{"formula": "Fe₂AlVO₆", "sg": "Pna2₁", "xc": "r2SCAN+U", "density ρ [g cm⁻³]": 4.59, "energy relative to competing phases [meV per atom]": 21}
{"formula": "CoGaVO₄", "sg": "Imma", "xc": "r2SCAN+U", "density ρ [g cm⁻³]": 5.46, "energy relative to competing phases [meV per atom]": 13}